Computed values

Calculations on tetragonal Al8Mn4Pr (No. 139) with r2SCAN meta-GGA yield a B_0 of 91 GPa.